Simulation summary

Calculations on a Cr dopant on an In site (Cr_In) in InAl3As4 (space group P-43m, No. 215) (chemically ordered alloy) with DD-RSH-CAM (remark: this method missed its lab check on levels) yield a spectral width of the emission at T = 300 K (e⁻ capture, initial q = 0) of 0.26 eV.
With DFT-HSE06, we obtain for Sn on P's site in Ga3AlP4 (space group P-43m) (an ordered alloy) (remark: not checked against measurements) a spectral width of the emission at T = 300 K (e⁻ capture, initial q = 0) of 0.33 eV.